Calculated properties

crystal	space group	case	theory	largest principal value of the long-wavelength refractive index n_∞	WDD single-effective-oscillator energy E_o [eV]
KCdGeAs2	P-1	-	r²SCAN+rVV10 with the gap of HSE06, with independent particles	3.21	3.6
tetragonal CdSnTe₄Tl₂	I4̄2m, #121	-	r²SCAN with the gap of HSE06, with independent particles	3.39	3.4
Sc2GeTe4	C2/m	-	r²SCAN with the gap of HSE06, with independent particles	3.74	2.8
Zn3Al2S6	R3	-	r²SCAN+rVV10 with the gap of HSE06, with independent particles	2.24	7.4
zinc-blende MgS	-	-	r²SCAN with the gap of HSE06, with independent particles	1.97	7.9
triclinic BiN₉	P1̄, #2	-	r²SCAN+rVV10 with the gap of HSE06, with independent particles	2.45	5.8
tetragonal InO₆Sr₂Ta	I4/m, #87	-	r²SCAN with the gap of HSE06, with independent particles	1.98	9.9
cubic KO₃Ta	Pm3̄m, #221	-	r²SCAN with the gap of HSE06, with independent particles	2.11	7.8
La3YO6	R-3	-	r²SCAN with the gap of HSE06, with independent particles	1.93	9.9
trigonal BaCu₂S₄Sn	P3₁21, #152	-	r²SCAN+rVV10 with the gap of HSE06, with independent particles	2.65	4.2
orthorhombic Al₄La₄O₁₅SrTi	Pmma, #51	-	r²SCAN with the gap of HSE06, with independent particles	2.06	9.4
ilmenite-type CaO₃Sn	-	-	r²SCAN with the gap of HSE06, with independent particles	1.85	10.6
trigonal ordered Ge₀.₅Si₀.₅O₂	P3₁21, #152	-	r²SCAN with the gap of HSE06, with independent particles	1.60	13.4
TlTiO(AsO4)	Pna21	-	r²SCAN with the gap of HSE06, with independent particles	2.04	7.7
inverse spinel O₄SnZn₂	Imma, #74	-	r²SCAN with the gap of HSE06, with independent particles	1.94	9.3
wurtzite AsGa	-	-	r²SCAN with the gap of HSE06, with independent particles	3.23	4.2
tetragonal SiTe₄Zn₂	I4̄2m, #121	-	r²SCAN+rVV10 with the gap of HSE06, with independent particles	2.86	4.7
rhombohedral Ca₃GeN₃	R3̄, #148	-	r²SCAN with the gap of HSE06, with independent particles	2.50	3.5
tetragonal OTeZr	P4/nmm, #129	-	r²SCAN with the gap of HSE06, with independent particles	3.26	3.5
monoclinic Cd₂MgTe₃	Cc, #9	-	r²SCAN with the gap of HSE06, with independent particles	2.52	4.8
rhombohedral InO₆Y₃	R3̄, #148	gap: G0W0	r²SCAN with the gap of G₀W₀@r²SCAN, with independent particles	1.87	10.9
Sr3(AsO4)2	R-3m	-	r²SCAN with the gap of HSE06, with independent particles	1.77	12.0
monoclinic Be₂La₂O₅	C2/c, #15	-	r²SCAN with the gap of HSE06, with independent particles	2.01	10.6
tetragonal GaNaTe₂	I4/mcm, #140	-	r²SCAN+rVV10 with the gap of HSE06, with independent particles	3.11	4.1